Computed values

r2SCAN on HSE06 geometries predicts that a complex of nitrogen substituting for oxygen and gallium substituting for tin in rutile tin(IV) oxide (charge -1, spin 1/2, about C2v symmetry, nucleus: N with 1 Ga at 2.03 Å and 2 Sn at 2.11 Å, part of the defect and with the most spin) (remark: in a test radical the isotropic part was over 25% off the all-electron value) has an isotropic ¹⁴N hyperfine coupling a of 58.9 MHz and an axial ¹⁴N hyperfine coupling b (A∥ = a + 2b) of 41.5 MHz.
DFT-PBEsol predicts that a single-layer NbOI2 sheet with the NbOI2-type lattice (+2% uniaxial strain along the halogen-bridged direction with the perpendicular axis clamped, polar-start relaxation) (remark: not checked against measurements) has a lattice constant along the metal-oxygen chain axis of 3.860 Å, a lattice constant along the halogen-bridged axis of 7.616 Å, a thickness between its outer atomic planes of 4.52 Å, a metal dimerization (long minus short metal-metal distance across the halogen bridges) of 1.276 Å, an in-plane 2D polarization of 36 pC/m and an effective charge of a metal atom over its polar displacement of 10.4 e.
r2SCAN+rVV10 gives a surface Hf atom (bonded to 5 O, and to O of the adsorbate; 0.8 Å below the adsorbate-free surface's top heavy atom) beside adsorbed atomic O on pristine (001) facet of m-HfO2 (areal coverage of 0.95 per square nanometer) (remark: the surface is metastable, as it has a lower form) a shortest bond length Hf-O of 2.02 Å, a longest bond length Hf-O of 2.19 Å and a bond length Hf-O (to the adsorbate) of 2.31 Å.
LAK on r2SCAN geometries gives SiGe (F-43m) with V replacing 1.56% of the Ge atoms (3.7×10²⁰ cm⁻³) (ordered alloy, periodic dopants in charge state q = 0, undoped lattice parameters from r2SCAN, w/o SOC) (remark: not checked against measurements) a share of the conduction band edge on V of 8.4 % and a spin splitting of the conduction band edge (minority minus majority) of -0.030 eV.